Simulation summary

a-InGaZnO4 obtained at a quenching rate of 270 K ps⁻¹, O atom (bonded to 2 In and 1 Zn; 2.28 Å from the defect) at an O vacancy holding one H (charge +1; as H on metal; the missing O was bonded to 1 In and 3 Zn; nearest metals Zn at 1.9 Å, Zn at 2.3 Å, In at 2.6 Å, Zn at 2.9 Å and Ga at 3.2 Å); r2SCAN (remark: not checked against measurements; a learned potential made the glass; includes a lasting rearrangement of the glass; without the cell's charged background, about 0.2 eV higher per unit of positive charge; with the core hole its sign may differ); O 1s binding energy shift in the initial-state approximation, relative to the O mean in the pristine film -0.06 eV; initial-state O 1s core-level binding energy shift relative to the same atom in the defect-free structure 0.43 eV